Simulation summary

AlIn4N4Sb (space group No. 160)
functional: LAK
remark: doubtful: it includes the strain energy of another functional's geometry
formation enthalpy: -0.11 eV atom⁻¹

CuIrNb2 (space group No. 123)
functional: DFT (r2SCAN)
formation enthalpy: -0.22 eV atom⁻¹

VNbSi (space group No. 129)
functional: DFT (LDA)
remark: doubtful: it includes the strain energy of another functional's geometry
formation enthalpy: -0.65 eV atom⁻¹

RhV2C (space group No. 166)
functional: hybrid DFT (HSE06)
remark: doubtful: it includes the strain energy of another functional's geometry
formation enthalpy: -0.61 eV atom⁻¹

GaHf2As3 (space group No. 115)
functional: DFT (PBEsol)
formation enthalpy: -0.77 eV atom⁻¹

ZnHg2MgTe2S2 (space group No. 42)
functional: DFT (r2SCAN)
formation enthalpy: -0.59 eV atom⁻¹

PdAgSrGe2 (space group No. 119)
functional: DFT (PBEsol)
formation enthalpy: -0.54 eV atom⁻¹

Sn2GeSi (space group No. 25)
functional: mBEEF
formation enthalpy: 0.14 eV atom⁻¹

AlPO4 (space group No. 65)
functional: DFT (r2SCAN)
formation enthalpy: -2.60 eV atom⁻¹
measured: AlPO4 (berlinite, P3121): formation enthalpy = -1692 kJ/mol (298 K)

In3GaAl2As6 (space group P3m1)
functional: DFT (PBEsol)
formation enthalpy: -0.26 eV atom⁻¹

beta-Ge3N4 (space group P63/m)
functional: PET-MAD-S 1.6 (machine-learned potential)
formation enthalpy: -0.19 eV atom⁻¹
measured: Ge3N4 (phase not stated): formation enthalpy = -15.1 kcal/mol, or -0.0935 eV/atom (298 K)

Nb4V2CN (space group P-3m1)
functional: MACE-MPA-0 (machine-learned potential)
formation enthalpy: -0.34 eV atom⁻¹

Cd3Sc3Bi3SeS2 (space group Cm)
functional: SCAN
remark: doubtful: it includes the strain energy of another functional's geometry
formation enthalpy: -0.58 eV atom⁻¹

KCsH2Br4 (space group No. 97)
functional: OFR2
formation enthalpy: -1.20 eV atom⁻¹

Ag2PbSe2 (space group No. 164)
functional: DFT (PBEsol)
formation enthalpy: -0.21 eV atom⁻¹

Ga2AgZr (space group No. 123)
functional: DFT (PBEsol)
formation enthalpy: -0.45 eV atom⁻¹

TiZr2C (space group No. 187)
functional: DFT (PBEsol)
formation enthalpy: -0.46 eV atom⁻¹

NiAs-type CuSn
functional: DFT (r2SCAN)
formation enthalpy: 0.01 eV atom⁻¹

RhRbS2 (space group No. 160)
functional: MS1
formation enthalpy: -0.80 eV atom⁻¹

Ag2ZnPt (space group No. 187)
functional: SOGGA
formation enthalpy: -0.05 eV atom⁻¹

Cr3C (space group No. 71)
functional: RPA@r2SCAN
formation enthalpy: 0.05 eV atom⁻¹

RhWO4 (space group No. 65)
functional: hybrid DFT (HSE06)
formation enthalpy: -1.54 eV atom⁻¹

MgHfNi2 (space group Fm-3m)
functional: DFT (PBEsol)
formation enthalpy: -0.34 eV atom⁻¹

ZnNiRuSc (space group No. 47)
functional: rSCAN
formation enthalpy: -0.39 eV atom⁻¹